WS2, two-dimensional (2D) nanosheet, parallel-stacked bilayer with S in the hollow position by HSE06 hybrid DFT → ionisation energy 5.87 eV
VTe2, two-dimensional (2D) nanosheet by rev-vdW-DF2 → ionisation energy 5.25 eV
WSSe, two-dimensional (2D) nanosheet, parallel-stacked bilayer with S in the hollow position by DFT (PBE) (remark: doubtful) → ionisation energy 4.12 eV
Sb2Se2Te, two-dimensional (2D) nanosheet, bilayer, parallel stacking, Se over Te by DFT-LDA (remark: doubtful) → ionisation energy 4.76 eV
Sc2SeTe2, two-dimensional (2D) nanosheet, bilayer, parallel stacking, Te over Te by DFT-LDA (remark: doubtful) → ionisation energy 5.63 eV
ordered InTe0.5Se0.5, two-dimensional (2D) nanosheet by optB88-vdW (remark: doubtful) → ionisation energy 5.04 eV
SnS2, two-dimensional (2D) nanosheet, parallel-stacked bilayer with S directly above non-interfacial S by PBE+D3(BJ) → ionisation energy 6.73 eV
HfSe2, two-dimensional (2D) nanosheet, parallel-stacked bilayer with Se directly above non-interfacial Se by DFT-LDA → ionisation energy 5.67 eV
MoSTe, two-dimensional (2D) nanosheet, bilayer, parallel stacking, S over Mo by PBE+D3(BJ) (remark: doubtful) → ionisation energy 3.37 eV
ordered GaSe0.5S0.5, two-dimensional (2D) nanosheet, bilayer, one layer rotated by 180°, S directly above Ga by DFT-LDA (remark: doubtful) → ionisation energy 5.64 eV
PbI2, sheet, two layers, parallel, I over Pb by r²SCAN+D3(BJ) → ionisation energy 6.58 eV
WSeTe, two-dimensional (2D) nanosheet, two monolayers stacked with a 180° twist, tellurium over hollow sites by HSE06@PBE (remark: doubtful) → ionisation energy 5.43 eV